Computed values

Crystal; Symmetry; System; Theory; Remark; Result
BaW7O9; P4/mmm; -; hybrid DFT (HSE06); -; computed band gap 0.00 eV
In3PAsSb; Pm, #6; -3.6% uniaxial strain along [100], other dimensions held; B1WC; -; "onset of strong absorption (10 per μm) 2.061 eV; reflectance at 589 nm 35.23 %; refractive index at 589 nm 3.848; refractive index at 193 nm 1.280; extinction coefficient at 193 nm 2.563"
Sr2BiSbO4BrCl; Pm, #6; at 4 GPa; TPSS; -; hole mass (harmonic mean over directions) 1.342 m_e
HfTiMo2N2; Pm; +6.75% shear strain between [001] and [010]; hybrid DFT (HSE06); -; computed band gap 0.00 eV
Sc4N2Se3; C2/m; -; hybrid DFT (HSE06); -; energy of formation -1.96 eV/atom
C2H8FN4O4P; Cc, #9; at 3 GPa; rVV10; -; lowest optical phonon at the zone centre (negative if imaginary) 35.30 cm⁻¹
Ni6ZnPb; P-6m2, #187; -; MACE-MPA-0 (machine-learned potential); without LO-TO splitting; top optical phonon 236 cm-1
NaCl; R3m, #160; +1.5% biaxial strain in the (11-20) plane; DFT (r2SCAN); -; "energy relative to the unstrained cell 0.540 meV/atom; mean in-plane stress, positive in tension 0.249 GPa"
Ru2As2TeSe; P-1, #2; -; r2SCAN+rVV10; -; mean electron mass 0.85 m_e
W2GeSi3; Cm, #8; -; TPSS; -; density of states within about 0.2 eV of the Fermi level 0.099 states/eV per atom
MgGeAs2; I-42d; +1.2% biaxial strain in the (100) plane; PBE0-1/3; -; computed band gap 2.56 eV
Pt7Sn; Fm-3m; -; OFR2; -; computed band gap 0.00 eV
VNi; P4/mmm, #123; +1% uniaxial strain along [001]; PBEsol+DMFT; -; "largest lasting moment of a d shell in the paramagnet 0.253 μB; largest instantaneous moment of a d shell 1.911 μB; mass enhancement of the quasiparticles 1.402"
PdPtSi2; Pmc21, #26; -; HISS; -; computed band gap 0.00 eV
ZrNbO4; Pmmm, #47; -; SevenNet-0 (machine-learned potential); -; lowest optical phonon at the zone centre (negative if imaginary) 27.72 cm⁻¹
TaIrCu4; F-43m, #216; -; DFT (PBEsol); -; "density of states within about 0.2 eV of the Fermi level 0.247 states/eV per atom; shear modulus (Hill average) 101.4 GPa; Young's modulus (Hill average) 266.3 GPa; elastic constant C11 390.1 GPa; elastic constant C12 161.8 GPa; elastic constant C44 93.65 GPa"